Within DFT-PBEsol, CuAgZnBr4 (#1) is found to have a mean atomic volume of 27 Å3/atom.

Mg2CdHgTe4 (#82) ((001) in-plane biaxial strain of -1.5%) was studied in DFT-PBEsol, where its calculated bandgap energy equals 1.1 eV.

Fr3HBr2 (#164) was studied in PET-MAD-S 1.6+D3(BJ) (machine-learned potential) (remark: without LO-TO splitting), where its highest phonon wavenumber at q = 0 (without LO–TO splitting) equals 421 cm⁻¹.

CaLaRu4Ge4 (#123) was studied in HSEsol, where its mean atomic volume equals 18 Å3/atom.

Within rVV10, CBrAs (#160) ((0001) in-plane biaxial strain of -0.5%) is found to have a mean atomic volume of 28 Å3/atom.

CuHg2AlSe4 (I-42m) was studied in GW (G₀W₀@HSE06), where its calculated bandgap energy equals 0.8 eV.

Within PET-OMAD-S (machine-learned potential), Al7P6Sb (Cm) is found to have a Voigt–Reuss–Hill shear modulus of 39.25 GPa, an E_VRH of 100.6 GPa, a ν_H of 0.281, a Vickers hardness H_V from an empirical formula of 5.927 GPa, a longitudinal sound velocity v_l (polycrystalline) of 6.859 km s⁻¹ and a polycrystalline transverse sound velocity of 3.782 km s⁻¹.

Within rev-vdW-DF2, mercurous fluoride (#139) (at 1.5 gigapascals) is found to have a wavenumber of the lowest-lying optical phonon at the Brillouin zone centre (negative if imaginary) of 44.32 cm⁻¹.

Within v2-sregTM, Ba3CoV2O9 (#164) is found to have an average DOS within approximately ±0.4 eV of the Fermi level of 0.220 states/eV per atom, a spin polarization P close to the Fermi level of -96.41 % and a highest spin magnetic moment among all atomic sites of 2.614 Bohr magnetons.

CsRbOsO4 (#82) was studied in DFT-r2SCAN, where its elastic stiffness constant C33 equals 18.24 GPa, its elastic stiffness constant C44 equals 1.49 GPa and its ν_H equals 0.412.

Within SCAN, KLaSn2O6 (#123) (uniaxial strain ε = -2.4% along [100]) is found to have a m_e* of 0.24 m_e.

ScTi3Bi2P2 (#187) (P3m1 chemical order, 28% hetero-pairs) was studied in DFT-r2SCAN (remark: doubtful: a label or description may not fit the structure that was computed), where its average DOS within approximately ±0.4 eV of the Fermi level equals 0.620 states/eV per atom and its total energy minus that of the P3m1 configuration in which 24% of pairs are unlike equals -0.059 meV atom⁻¹.

Within DFT (LDA), NbW3SSe7 (#156) (at 4.5 gigapascals) is found to have a calculated bandgap energy of 0.0 eV.

Within TASK, C11b molybdenum digermanide (uniaxial strain ε = +1.5% along [100]) is found to have an average DOS within approximately ±0.2 eV of the Fermi level of 0.120 states/eV per atom.

V3Cr2C2N3 (#160) was studied in DFT-r2SCAN, where its spin polarization P close to the Fermi level equals 44.82 % and its highest spin magnetic moment among all atomic sites equals 2.847 Bohr magnetons.

Cr3Co (#63) was studied in PET-OMat-S (machine-learned potential), where its bulk elastic modulus equals 154 GPa.